DFT results

According to r²SCAN+rVV10, one NH3 molecule in organosilicate glass (SiCOH) with CH3/Si = 2/3 (Si$_{27}$C$_{18}$O$_{45}$H$_{54}$ model) (at one cell's lowest site, centred 2.29 Å from the nearest atom of the undisturbed glass, closest contact N to Si 2.03 Å, at rest) (remark: the glass is a bond-switching model) has a Bader charge of the molecule of 0.06 e, a longest bond length in the molecule of 1.023 Å, a largest displacement of an atom of the glass of 0.68 Å and a strain energy of the glass of 1.14 eV.